Calculated properties

formula, space group, theory, remark, "energy of mixing ΔE_mix (reference states: Cs2AgInCl6 and Cs2AgInBr6, both in space group Fm-3m) [meV atom⁻¹]"
Cs2AgInBr3Cl3, Fmm2, PBEsol, doubtful: the cell and its end members may not have kept one structure, 5.548